DFT results

When the band of the Si-H stretch of SiH2 bonded to two Si (the lower in wavenumber of 2 such; one mode per cell) at the reacting site before the step Cl* + H* → HCl(g) (with both atoms from the first of two neighbouring top atoms that aren't dimerised (SiH-Cl and SiH-H); each site atom also has an outer H) on otherwise H-terminated Si(001)-2×1 (cell area 2.4 nm²) is calculated with GGA-PBEsol (remark: not checked against measurements; rough, from few k-points), the per-cell infrared absorption intensity summed over x and y in the surface plane is 150 km/mol. When Sc5Si3 (No. 193) (geometry optimized at the r²SCAN level) is calculated with LAK, the areal ballistic conductance for transport normal to the (0001) plane is 0.237 ×10¹⁵ S/m², the areal ballistic conductance for transport normal to the (10-10) plane is 0.222 ×10¹⁵ S/m², the areal ballistic conductance for transport normal to the (11-20) plane is 0.219 ×10¹⁵ S/m² and the areal ballistic conductance for transport normal to the (10-11) plane is 0.240 ×10¹⁵ S/m².